Computed values

compound; symmetry; case; functional; remark; result
interstitially incorporated Sb in H-containing amorphous SiBCN (8% H); -; charge -1, Fermi level at mid-gap, mean over cells' lowest sites; r2SCAN+rVV10 on r2SCAN geometries; "not checked against measurements; the glass is a bond-switching model; the guest binds to a flaw of the glass in some cells; the glass settled further in some cells; charge or spin leaves the guest in some cells; an electronic state is unsure"; "solution energy referenced to bulk Sb 1.33 eV; dissolution energy with respect to a free Sb atom -1.46 eV"
clean Mo(110) surface; -; "Zn atom (in CH3Zn; bonded to C, and to 3 Mo of the surface) of reacted ZnMe2 (split into CH3Zn (on Mo) and CH3 (on Mo)), coverage 0.89 per nm²"; PBEsol ΔSCF on r2SCAN+rVV10 geometries; "not checked against measurements; other products may be lower"; core-level Zn 2p3/2 binding-energy shift (relative to Zn bonded to 2 C in gaseous ZnMe2, after adding the adsorbate-free surface's work function) -2.97 eV
Si₂Cl₆* → 2 SiCl₃* over Si-terminated NiSi₂(111) bearing 5.2 CO per nm²; -; 1.15 nm² cell; RPBE//rev-vdW-DF2; only an estimate, as no saddle converged; energy of the activated complex relative to the reactant in the gas phase 2.26 eV
anatase titanium dioxide; -; v_Ti, net spin 1 μB at charge -3 and 0 μB at charge -4; HISS; "one charge is never the lowest (negative U); the host also self-traps holes; such values missed their lab check"; "vertical emission energy for radiative capture of a hole by the defect in charge state -4 0.13 eV; E_opt (vertical), hole photoionization to the valence band from charge -3 3.67 eV"
wurtzite GaN; P63mc; As on N's site next to Be on Ga's site, charge +1; r2SCAN; such values missed their lab check, which had only other elements; "Ga 2p XPS binding energy shift from the pristine host (initial-state approximation, one atom 2.9 Å away from the defect center) 0.87 eV; Ga 2p XPS binding energy shift from the pristine host (initial-state approximation, one atom 3.0 Å away from the defect center) 0.52 eV; Ga 2p XPS binding energy shift from the pristine host (initial-state approximation, one atom 3.1 Å away from the defect center) 0.50 eV; Ga 2p XPS binding energy shift from the pristine host (initial-state approximation, one atom 3.2 Å away from the defect center) 0.25 eV; Ga 2p XPS binding energy shift from the pristine host (initial-state approximation, one atom 3.5 Å away from the defect center) 0.28 eV; Ga 2p XPS binding energy shift from the pristine host (initial-state approximation, one atom 3.6 Å away from the defect center) 0.20 eV"
the transition state of the gas-phase ligand exchange MoH(O)2Br + AlH3 → MoH2(O)2 + AlH2Br; -; singlet path, step 1 of 2; ωB97X-D3(BJ); -; "magnitude of ν_imag 246 cm^-1; Mo···Al separation in the additional bonding contact between the reactants 2.75 angstrom; Mayer bond index of the additional Mo–Al bond joining the two reactants 0.24; O···Al separation in the additional bonding contact between the reactants 1.87 angstrom; Mayer bond index of the additional O–Al bond joining the two reactants 0.70; sum of Hirshfeld atomic charges Σq over the fragment from reactant 1 -0.07 e"
zb Al₀.₇₅Sc₀.₂₅N with 8.33% anion substitution by As; -; stress-free, one quasi-random Al36Sc12N44As4 cell; r2SCAN+rVV10; -; "average AIM (Bader) charge of Al 2.46 e; average AIM (Bader) charge of Sc 1.86 e; average AIM (Bader) charge of N -2.34 e; average AIM (Bader) charge of As -2.06 e"
monoclinic HfO₂, space group P21/c, with Al on 6.25% and W on 3.12% of cation sites; -; stress-free, one quasi-random Hf29Al2WO64 cell; LDA; not checked against measurements; average high-frequency dielectric constant ε∞ 5.01
cubic Y2O3; Ia-3; Si on Y's site, charge +2, C1 but nearly C2 symmetry; PBEsol at r2SCAN's lattice; -; mean separation of the defect's silicon atom from 4 neighbouring oxygen atoms 1.696 angstrom
AlN(0001) surface with three F atoms per four surface Al atoms; -; C atom (bonded to H and 2 C) of intact adsorbed acetylacetone (enol), coverage 1.00 per nm²; r2SCAN+rVV10; "the slab has an unscreened polarization field; a bond of the surface opens"; "carbon–hydrogen bond length 1.08 angstrom; shortest C–C bond length 1.36 angstrom; C-C bond length (max) 1.42 angstrom; height relative to the topmost heavy atom of the surface before adsorption 1.8 angstrom"
diamond-cubic Ge; Fd-3m; Cr on Ge's site, at the measured lattice, charge 0, spin 1, about Td symmetry, nucleus: Cr with 4 Ge at 2.47 to 2.48 Å, part of the defect and with the most spin; r2SCAN on HSE06 geometries; may be spin-contaminated; Voronoi spin population of the atom 3.273 electrons
hexagonal lanthanum oxide; P3̄m1; (F_O + N_O) complex, charge 0, on the O site with 6 La at 2.73 Å and the O site with 4 La at 2.37 to 2.45 Å, atom: F with 6 La at 2.75 to 2.87 Å, 5 O at 3.03 to 3.08 Å and 1 N at 3.18 Å, part of the defect; PBEsol ΔSCF on r2SCAN geometries; such values missed their lab check, which had only other elements; F 1s core-level binding energy shift relative to substitutional F on the O site in charge state +1 -0.16 eV